Simulation summary

PBE+D3(BJ) predicts that an atomically thin sheet of Al₂SSe (R3m, rhombohedral) (layer number N = 1) has an average nearest-neighbor distance of 2.386 angstrom, a height difference Δz between the highest and lowest atoms of 4.826 angstrom and a lattice constant a of 3.640 angstrom.